DFT results

crystal & symmetry & system & theory & remark & result \\
\hline
La2Si2O7 & P1 & O vacancy, site 1a at 0.64 0.04 0.01, in the growth that favours it most & r2SCAN with HSE06 band edges & further charges may be stable & formation energy for E_F in the middle of the band gap 0.54 eV \\
(010)-oriented CoPd5 surface & Cmmm, orthorhombic & 2 Pd termination above CoPd & DFT (r2SCAN) & - & magnetization integrated within the sphere around each topmost Pd atom 0.25 Bohr magnetons; magnetization integrated within the sphere around each topmost Co atom 2.36 Bohr magnetons \\
KCu3Te2 & C2/m, monoclinic & Cu vacancy, 4i site at (0.09, 0, 0.41) & r2SCAN with HSE06 band edges & - & (0/1-) level relative to the valence band maximum 0.03 eV; (0/1-) level's depth below the conduction band minimum 1.33 eV \\
ordered inverse spinel zinc orthotitanate & - & Cl replacing O, Wyckoff 8d, x = 0.02, y = 0.26, z = 0.25 & hybrid DFT (HSE06) & further charges may be stable & (1+/0) level relative to the valence band maximum 3.61 eV; (1+/0) level's depth below the conduction band minimum 0.55 eV \\
(01-18)-oriented CuPt-ordered In0.5Ga0.5P surface & R3m, rhombohedral & InGaP termination above P, from the bulk band edges & hybrid DFT (HSE06) & - & ionization potential (IP) 5.4 eV \\
EuCo2As2 & I4/mmm & (101) surface, ending in half a plane of Eu over Co & DFT (r2SCAN) & - & surface formation energy 1.3 J/m^2 \\
(100)-oriented Tl4SrMn3F12 surface & Im-3m, cubic & half a layer of Tl4F2 termination above F & r2SCAN+U & - & outward displacement of the outermost Tl atoms relative to the slab centre -0.11 angstrom; outward displacement of the outermost F atoms relative to the slab centre -0.24 angstrom \\
CuCrO2 & R-3m & (11-20) surface, ending in CuCrO2 over CuCrO2 & r2SCAN+U & - & magnetization integrated within the sphere around each topmost Cr atom 2.35 Bohr magnetons \\
InGaAlSb3 & Imm2, orthorhombic & Mg replacing In & r2SCAN+rVV10 with HSE06 band edges & - & (0/1-) level relative to the valence band maximum 0.02 eV; (0/1-) level's depth below the conduction band minimum 0.93 eV \\
erbium hydroxide (Er(OH)3) & P6_3/m, hexagonal & (11-20) facet, 2 H termination above O and O & DFT (r2SCAN) & - & surface formation energy 0.4 J/m^2 \\
Cu2MoSe4 & P-42m & Br on Se's site & hybrid DFT (HSE06) & further charges may be stable & (1+/0) level relative to the valence band maximum 0.69 eV; (1+/0) level's depth below the conduction band minimum 0.66 eV \\
La2Sc2Sn2O & I4/mmm, tetragonal & - & DFT (r2SCAN) & - & formation enthalpy -1.6 eV atom⁻¹ \\
α-gallium germanium telluride & - & N replacing Te, in the growth limit that most favours this defect & r2SCAN+rVV10 with HSE06 band edges & - & formation energy for E_F in the middle of the band gap 1.54 eV \\
La(H2PO2)3 & P-1 & (010) surface, ending in HO over H, from the bulk band edges & DFT (r2SCAN) & - & CBM depth below vacuum 1.1 eV \\
zinc hexafluorostannate (ZnSnF6) & R-3, rhombohedral & Li replacing Zn & r2SCAN with HSE06 band edges & further charges may be stable & (0/1-) level relative to the valence band maximum 1.99 eV; (0/1-) level's depth below the conduction band minimum 4.37 eV \\
Ba2ZnBi2 & Ibam, orthorhombic & interstitial H atom & r2SCAN+rVV10 with HSE06 band edges & further charges may be stable & (1+/1-) level relative to the valence band maximum 0.03 eV; (1+/1-) level's depth below the conduction band minimum 0.52 eV \\